{"formula": "α-Al₂O₃", "case": "C_Al center, 1E20 defects/cm3 of charge +1, C relaxes away from the ideal site, phonon scattering by carriers not included", "xc": "HSE06 (partly with r²SCAN force constants) + T-matrix and Boltzmann transport", "remark": "the same calculation in r2SCAN missed its lab check on dopants that give free carriers; the defect's scattering is probably a little low", "average rate of phonon scattering by defects at 2 THz [ns⁻¹]": 1.6, "average rate of phonon scattering by defects at 3 THz [ns⁻¹]": 8.2, "average rate of phonon scattering by defects at 4 THz [ns⁻¹]": 26, "average rate of phonon scattering by defects at 6 THz [ns⁻¹]": 180, "average rate of phonon scattering by defects at 8 THz [ns⁻¹]": 200, "average rate of phonon scattering by defects at 12 THz [ns⁻¹]": 220}
{"formula": "silylated amorphous SiO₂ at coverages of 2.1 nm⁻² for OSi(CH3)3 and 2.1 nm⁻² for OH", "case": "band of the O-H stretch of weakly hydrogen-bonded OH bonded to Si (2 modes per cell), slab model with a cell area of 1.5 nm²", "xc": "r²SCAN+rVV10", "remark": "such values missed their lab check in r2SCAN+rVV10; one small patch, and a learned potential made the glass", "intensity-weighted ⟨ν̃_harm⟩ [cm⁻¹]": 3729, "harmonic frequency of the deuterated isotopologue (D replacing H) [cm⁻¹]": 2716}
{"formula": "Al impurity replacing Hf at the 180° DW on (010) in the polar o-phase (Pca2_1) of Hf₀.₅Zr₀.₅O₂", "case": "with the tetragonal pattern kept and the polar layers in register, cations ordered in planes that alternate along c, at -2% biaxial strain across the polar axis, charge -1, defect at (0, 0, 0) of the non-polar parent's cell, one defect per 53 Å² of wall", "xc": "r²SCAN+rVV10", "remark": "not checked against measurements; the periodic cell distorts the wall's potential step; a lower state, in which the wall leaves or distant rows reverse, isn't counted; uncorrected for its images' field, which can attract the wall", "defect–domain-wall binding energy (positive = attractive) [eV]": 0.341}
{"formula": "incoming O atom adsorbed on Ru(0001) with 3.9 C per nm² already on the surface", "case": "periodic surface cell of 1.02 square nanometres", "xc": "optB88-vdW//rev-vdW-DF2", "remark": "the same calculation in rev-vdW-DF2 missed its lab check on clean surfaces; the layer rearranges into a higher form than its reference, and a lower one may exist; the search may have missed a lower arrangement of the layer", "E_f (vs. H₂O(g), H₂(g)) [eV]": 0.04, "weakening of adsorption relative to the clean surface (positive if weaker) [eV]": 0.73}
{"formula": "free-standing (011) slab of polar orthorhombic (Pca21) Hf₀.₅Zr₀.₅O₂ with 8 cation layers", "case": "bulk polarization along c, layer-by-layer Hf/Zr ordering, no adsorbates, face labels follow the as-cut polarization", "xc": "r²SCAN+rVV10", "remark": "not checked against measurements; the film left that phase as it relaxed, and what it became depends on the search", "mean QTAIM charge of the cations in cation plane 7 from the surface at the positive end of the polarization [e]": 2.64, "mean QTAIM charge of the cations in cation plane 8 from the surface at the positive end of the polarization [e]": 2.61}
{"formula": "lanthanum-doped wurtzite GaN (8.33% of cation sites)", "case": "(0001) film, in-plane biaxial strain 0%, a single quasi-random Ga₄₄La₄N₄₈ configuration", "xc": "r2SCAN", "remark": "not checked against measurements", "kt^2 [%]": 1.9}
{"formula": "amorphous InGaZnO4", "case": "O atom (bonded to 1 In, 1 Ga and 1 Zn; 2.76 Å from the defect) at an O vacancy holding one H (charge -1; as H on metal; the missing O was bonded to 1 Ga and 2 Zn; nearest metals Ga at 1.7 Å, Zn at 1.9 Å, Zn at 2.1 Å, Ga at 3.2 Å and Ga at 3.6 Å)", "xc": "r2SCAN", "remark": "not checked against measurements; a learned potential made the glass; it may ionize in a larger cell; metals trap two of the electrons, and in HSE06 such forms are almost never as stable as charge +1; without the cell's charged background, about 0.2 eV higher per unit of positive charge; with the core hole its sign may differ", "O 1s binding energy shift in the initial-state approximation, relative to the O mean in the pristine film [eV]": -0.04, "O 1s binding energy shift without final-state effects, relative to the same atom in the absence of the defect [eV]": -0.26}
{"formula": "NH₂ on Rh(111) with 4.0 preadsorbed NH per nm²", "case": "periodic surface cell of 1.01 square nanometres", "xc": "RPBE//rev-vdW-DF2", "remark": "the same calculation in rev-vdW-DF2 missed its lab check on clean surfaces", "E_f (vs. NH₃(g), H₂(g)) [eV]": 0.37, "weakening of adsorption relative to the clean surface (positive if weaker) [eV]": 0.29}
{"formula": "the reaction AlH2(Cp)* → AlH2* + (Cp)* on Al-terminated γ-TiAl(110)", "xc": "RPBE//rev-vdW-DF2", "remark": "this method puts whole depositions too far uphill; a bond is so stretched that an adsorbate may be little more than its pieces", "reaction energy with each species adsorbed separately [eV]": 0.41}
{"formula": "P–W pair (neutral atoms, isolated)", "case": "lowest state identified, atoms colliding head-on, vs. initial relative kinetic energy", "xc": "scalar-relativistic CCSD(T)", "remark": "not checked against measurements; lacks spin-orbit coupling, which matters here", "distance of closest approach at 1 eV [Å]": 1.682, "distance of closest approach at 3 eV [Å]": 1.628, "distance of closest approach at 10 eV [Å]": 1.500, "distance of closest approach at 30 eV [Å]": 1.304, "distance of closest approach at 300 eV [Å]": 0.807}
{"formula": "Cu", "sg": "Fm3̄m", "case": "compressed along the [111] axis, cell otherwise free to relax", "xc": "r2SCAN", "transverse strain ε⊥ orthogonal to [11̄0] and the load under an applied compressive strain of 0.8% [%]": 0.2, "transverse strain ε⊥ orthogonal to [11̄0] and the load under an applied compressive strain of 2% [%]": 0.6, "transverse strain ε⊥ orthogonal to [11̄0] and the load under an applied compressive strain of 4% [%]": 1.2, "transverse strain ε⊥ orthogonal to [11̄0] and the load under an applied compressive strain of 6% [%]": 2.0, "transverse strain ε⊥ orthogonal to [11̄0] and the load under an applied compressive strain of 8% [%]": 3.0, "transverse strain ε⊥ orthogonal to [11̄0] and the load under an applied compressive strain of 10% [%]": 4.2}
{"formula": "amorphous 2:1:1 indium-gallium-zinc oxide", "case": "Zn atom (bonded to 4 O; 3.08 Å from the defect) at an O vacancy (charge 0; the missing O was bonded to 2 In, 1 Ga and 1 Zn; nearest metals Ga at 1.7 Å, In at 2.0 Å, In at 2.2 Å, Zn at 2.2 Å and Zn at 3.1 Å)", "xc": "LAK on r²SCAN geometries", "remark": "such values missed their lab check; a learned potential made the glass; it may ionize in a larger cell", "zinc-67 quadrupolar coupling C_Q [MHz]": 23.5}